According to HSE06 on r2SCAN+rVV10 geometries, monolayer SnS2 on a polar monolayer of CuBiP2S6 (√3×√3 on 1×1 cells, rotated by 30°, the polar layer strained to fit, as the polar layer's dipole switches from away from SnS2 to toward it) (remark: not checked against measurements) has a VBO change (SnS2 edge minus polar-layer edge) of -0.352 eV, a change in conduction band offset (SnS2 CBM minus polar-layer CBM) of -0.377 eV and an average ESP shift at SnS2 sites relative to polar-layer sites of 0.368 V.